Simulation summary

Within at 0 K, r2SCAN+rVV10, LiLaTi2O6 (R3) is found to have a largest clamped Pockels coefficient r of 29.09 pm/V, a clamped n³r in the best direction of 354.6 pm/V and a largest clamped n³r over the permittivity along the field of 7.91 pm/V.
Hf2InTa5 (#123) was studied in anisotropic Eliashberg theory in PBEsol, where its superconducting temperature by anisotropic Eliashberg theory equals 6.7 K.
LuNaO6Ti2 (#146) was studied in hybrid DFT (HSE06), where its calculated least direct gap equals 5.38 eV, its density equals 5.56 g/cm³ and its energy above competing phases equals 4 meV/atom.
Y3Cl7 (P3m1) was studied in hybrid DFT (HSE06), where its calculated band gap equals 1.41 eV.
ZrOsSb (F-43m) was studied in DFT-PBEsol, where its rise of pressure for each kelvin at fixed volume and 300 K by PBEsol equals 3.55 MPa/K and its absolute value of the change of pressure for each kelvin at fixed volume and 300 K by PBEsol equals 3.55 MPa/K.
BaBeF4 (#88) was studied in DFT (r2SCAN), where its density equals 4.40 g/cm³ and its cohesive energy equals 5.46 eV/atom.
Within r2SCAN+rVV10, Cl6LaNaPb (#143) is found to have a static dielectric constant of 16.3.
Within DFT (r2SCAN), Ir2Lu (#227) is found to have a net magnetic moment of 0.00 μB/atom.